First-principles data

crystal & symmetry & case & functional & remark & result \\
\hline
a-In–Ga–Zn–O with cation ratio In:Ga:Zn = 10:1:1 & - & 6 Ga atoms, undefected host, quenched structure no. 6 & r2SCAN & such values missed their lab check; a learned potential made the glass & mean absolute ⁷¹Ga quadrupolar coupling constant C_Q over all sites 16.6 MHz; ⟨abs(C_Q)⟩ of ⁷¹Ga over the 4 sites with 4 Ga–O bonds each 14.3 MHz \\
wurtzite GaN co-doped with Zn (4.17% of cation sites) and Sn (4.17% of cation sites) & - & zero stress, one Ga$_{44}$Zn$_{2}$Sn$_{2}$N$_{48}$ SQS supercell, coherent switching path through the planar layered-hexagonal structure & r2SCAN+rVV10 & - & average volume per cation in the transition-state structure 22.54 Å3; c/a ratio at the saddle point 1.426; calculated electronic band gap (at the transition state) 1.66 eV \\
SiH$_{2}$I$_{2}$(a) → SiH$_{2}$I(a) + I(a) on Si-terminated NbSi$_{2}$(10-12) predosed to a coverage of 16.9 Nb atoms/nm² & - & slab cell with a surface area of 1.53 nm² & RPBE//rev-vdW-DF2 & the surface itself rearranges; the layer rearranges into a lower form than its reference; an adsorbed state may be short-lived; the layer has a lower arrangement that the search missed; the layer is metastable; no saddle, as the path falls straight to the products; a reactant or product has no intact minimum; further bonds break past the saddle & energy of the highest point on the proposed reaction path with respect to the isolated adsorbed products 3.44 eV \\
wurtzite CdSe (P63mc) with Al on 1.39% of the Cd sites (2.4×10²⁰ cm⁻³) & - & periodic array of neutral dopants, at the undoped r2SCAN+rVV10 lattice, no spin-orbit coupling & r2SCAN & the same calculation in HSE06 missed its lab check & absorption-edge blueshift of the pristine host in the rigid-band approximation (RBA) at equivalent electron doping 0.905 eV; optical mass m$_{opt}$ of the unperturbed host bands filled to the same electron concentration 0.260 m0; unscreened plasma frequency ħω_p (rigid-band model of the undoped host, same electron density) 1.14 eV \\
α-cristobalite SiO$_{2}$(101) with a single-silanol density of 4.9 nm⁻² & - & band of the O-H stretch of weakly hydrogen-bonded OH bonded to Hf and Si (one mode per cell) at the reacting site after the step Ga-O-H* + HfCl4 → Ga-O-HfCl3* + HCl (earlier: GaMe3 binds at O-H and loses Me as CH4, then H2O replaces the grafted group's Me with OH, releasing CH4 (twice)), 1.6 nm² per periodic cell & PBEsol & not checked against measurements; another conformer than in r2SCAN+rVV10; the product may have lower forms & surface-normal component of the infrared intensity per cell 28 km/mol \\
Si/C co-substituted zinc-blende Al$_{0.75}$Sc$_{0.25}$N with cation-site Si and anion-site C fractions of 2.08% and 2.08% respectively & - & relaxed lattice parameters and positions (zero stress), one Al$_{35}$Sc$_{12}$SiCN$_{47}$ SQS, no configurational averaging & PBEsol & not checked against measurements & ΔE vs. wurtzite (B4) 88.6 meV per formula unit \\
H-terminated Si(111) (one H per surface Si atom) & - & etch step (*Si)SiBr3 + HBr(g) → *SiH + SiBr4(g) (HBr breaking the last Si-Si back bond; once the site has reacted with 2 HBr), A$_{cell}$ = 1.15 nm² & transition-state theory on RPBE//r2SCAN+rVV10 & r2SCAN+rVV10 missed its lab check on barriers; this method's largest rise lies between other states & log10 of the forward rate per vacant site (s⁻¹) from the gas at a reactant partial pressure of 1 Torr and 25 °C -9.6; log10 of the forward rate per vacant site (s⁻¹) from the gas at a reactant partial pressure of 1 Torr and 250 °C -4.0; log10 of the forward rate per vacant site (s⁻¹) from the gas at a reactant partial pressure of 1 Torr and 600 °C -0.9 \\
a-In–Ga–Zn–O with cation ratio In:Ga:Zn = 4:2:3 & - & O atom (bonded to 2 In, 1 Ga and 1 Zn; 2.77 Å from the defect) at an O vacancy with one H 3.7 Å away (charge -1; as H on metal; the missing O was bonded to 1 In, 1 Ga and 2 Zn; the metals nearest to the vacant site are Zn at 1.6 Å, In at 2.0 Å, In at 2.2 Å, Zn at 2.3 Å and Ga at 3.0 Å) & r2SCAN & not checked against measurements; a learned potential made the glass; it may ionize in a larger cell; metals trap two of the electrons, and in HSE06 such forms are almost never as stable as charge +1; without the cell's charged background, about 0.2 eV higher per unit of positive charge; with the core hole its sign may differ & initial-state O 1s binding energy relative to the average for oxygen in the defect-free film 0.22 eV; initial-state O 1s core-level binding energy shift relative to the same atom in the defect-free structure -0.25 eV \\
Ga$_{3}$AlP$_{4}$ & P-43m & interstitial W atom, alloy with ordered site occupancies & r2SCAN with HSE06 band edges & a lower state may be missing; spin-orbit coupling matters here, and is left out; less sure for a partly filled d or f shell & (2+/+) thermodynamic transition level above the valence band edge 0.55 eV; (2+/+) thermodynamic transition level below the conduction band edge 1.74 eV; (+/0) thermodynamic transition level above the valence band edge 1.11 eV; (+/0) thermodynamic transition level below the conduction band edge 1.18 eV \\
OH-terminated α-Al$_{2}$O$_{3}$(1-102) with terminal and bridging OH densities of 4.1 and 4.1 nm⁻², respectively & - & surface Al atom (bonded to 5 O, and to Cl of the adsorbate; 1.6 Å below the adsorbate-free surface's top heavy atom) beside reacted SiMe3Cl (split into C3H9Si (on O) and Cl (on Al)), adsorption density 0.82 nm⁻² & r2SCAN+rVV10 & other products may be lower & shortest Al–O bond 1.79 angstrom; longest Al-O bond distance 2.03 angstrom; Al–Cl bond length to the adsorbate 2.31 angstrom \\
N dangling bond (backed by three Ga) near the interface of Al$_{2}$SiO$_{5}$ on GaN(0001) & - & 1.1 Å into the GaN from interface 2, the N face, (000-1), of GaN against Al2SiO5, total charge 0, reaction: N• + H2 → N-H + H & LC-ωPBE & one path at one site in one model; the dangling bond's spin starts on another atom; not checked against measurements & E(separated products) − E(separated reactants) -0.42 eV \\
Sn_2 adsorbed on a 2D h-BN monolayer & - & lowest-energy structure found, unreacted with the surface & r2SCAN+rVV10 & this method missed its lab check & −E$_{form}$ per atom of the adsorbed cluster, relative to isolated adatoms (positive = stable) 0.92 eV; E_(N−1) + E$_{1}$ − E$_{N}$ (adsorbed clusters and isolated adatom) 1.84 eV; E$_{b}$/n relative to isolated gas-phase atoms (positive = bound) 1.47 eV \\